{"formula": "low-cristobalite SiO2(101) (single-silanol coverage: 4.9 nm⁻²)", "case": "band of the bend of CH bonded to two C and Hf (mixed with the C-C stretch of CH bonded to two C and Hf; the 3rd highest in wavenumber of 6 such; 4 modes per cell) at the reacting site after the step O-H* + HfCp2Me2 → O-Hf(C5H5)2Me* + CH4, in-plane cell area of 1.6 nm²", "xc": "rev-vdW-DF2", "remark": "such values missed their lab check in r2SCAN+rVV10; the product may have lower forms", "intensity-weighted ⟨ν̃_harm⟩ [cm-1]": 1054}